compound  space group  case  method  remark  magnetic moment [μB/atom]
NiZn  R-3m  on the lattice of CuZn  LDA  -  0.00
RbGd2CuS4  Cmcm  -  PBE+U  -  0.00
Mn3TeO6  R-3  -  PBE0  not the ground state  1.50
Au2CoGeO4  Pc  -  PBE+U  -  0.00
Li2CoMn3O8  R3m  under biaxial strain of -1% in the (0001) plane  BLYP+U  -  0.43
TaCr4C5  R-3m  FM  BLYP  -  0.00
VOBr  -  2D slab, ε_biax = +1.5% in plane  r2SCAN+rVV10  -  0.67
MnFeNi6  P4/mmm  -  PBEsol  -  1.23